{"formula": "Ca2CoTeO6", "sg": "P21/c", "case": "neutral O vacancy (site 3 of 3), 40-atom cell", "xc": "DFT (r2SCAN)", "net spin magnetic moment per cell [μ_B]": 12, "maximum site-projected spin moment [μ_B]": 2.634}
{"formula": "cesium uranium oxide (Cs2UO4)", "sg": "I4/mmm, No. 139", "case": "(100) slab, 6.5 Å thick layer", "xc": "DFT (r2SCAN)", "E_surf [J/m2]": 0.55}
{"formula": "yttrium tin sulfide (Y5SnS4)", "sg": "I4/m, No. 87", "case": "selenium dopant on a sulfur site, site fraction 1/12", "xc": "DFT (r2SCAN)", "length of lattice vector a [Å]": 9.012, "unit-cell parameter c [Å]": 5.718, "average bond length at the dopant site (6 nearest neighbors) [Å]": 2.914, "volumetric strain based on volume per atom [%]": 0.795}
{"formula": "Zr-Co-Ni compound Zr3Co8Ni", "sg": "Cm, No. 8", "case": "neutral cobalt vacancy (site 3 of 4), 36-atom supercell, referenced to the pure elements", "xc": "BEEF-vdW", "remark": "doubtful: it includes the strain energy of another functional's geometry", "ΔEf [eV]": 1.84}
{"formula": "Mn-Fe-Co compound MnFe3Co", "sg": "Cm, No. 8", "case": "(010) slab, 7.9 Å thick layer", "xc": "DFT (PBEsol)", "magnetic moment [μ_B/atom]": 2.11}
{"formula": "In3Al2P3Sb2", "sg": "Cm", "xc": "DFT (r2SCAN)", "enthalpy of formation [eV per atom]": -0.37}
{"formula": "LaPd2Al3", "sg": "P6/mmm", "case": "In substituting for Al, 16.7% In", "xc": "BLYP", "DOS near EF (about ±0.4 eV) [states/eV per atom]": 0.472}
{"formula": "francium nickel sulfide (Fr2Ni3S4)", "sg": "Fmmm, No. 69", "case": "(110) slab, 10.1 Å thick layer", "xc": "DFT (PBEsol)", "WF [eV]": 3.60}
{"formula": "Mo3 S2 Se2 Te2", "sg": "Cm, No. 8", "xc": "hybrid DFT (HSE06)", "remark": "doubtful: it includes the strain energy of another functional's geometry", "formation energy referenced to the Cm phases of Mo3S4Te2 and Mo3Se4Te2 [meV atom⁻¹]": 8.105}
{"formula": "ordered AlAs0.8Sb0.2", "sg": "Imm2, No. 44", "xc": "DFT (r2SCAN)", "B0 [GPa]": 71}
{"formula": "niobium boride (Nb2B3)", "sg": "C2/c, No. 15", "xc": "DFT (r2SCAN)", "length of lattice vector a [Å]": 3.308, "b lattice parameter [Å]": 19.49, "unit-cell parameter c [Å]": 3.128}
{"formula": "aluminum germanide (Al6Ge5)", "sg": "R-3c, No. 167", "case": "tin dopant on an aluminum site, site fraction 1/24", "xc": "DFT (r2SCAN)", "length of lattice vector a [Å]": 11.52, "unit-cell parameter c [Å]": 11.70, "average bond length at the dopant site (5 nearest neighbors) [Å]": 2.774, "volumetric strain based on volume per atom [%]": 1.305}
{"formula": "Ti3Cu3O", "sg": "Fd-3m", "case": "Cl substituting for O, 1 in 4", "xc": "vdW-DF-cx", "DOS near EF (about ±0.4 eV) [states/eV per atom]": 0.915}
{"formula": "Zn-Sn-Bi compound ZnSn2Bi", "sg": "R3m, No. 160", "case": "(11-20) slab, 8.7 Å thick layer", "xc": "DFT (PBEsol)", "remark": "doubtful", "DOS near EF (about ±0.2 eV) [states/eV per atom]": 0.427}
{"formula": "Nb5Si3", "sg": "Fmmm", "case": "V substituting for Nb (4-fold site), 1 in 20", "xc": "PET-OMAD-S (machine-learned potential)", "substitution energy [eV]": 0.09}
{"formula": "O1 Si1 Ti3", "sg": "Cmcm, No. 63", "xc": "DFT (PBEsol)", "average volume per atom [Å3/atom]": 12.7}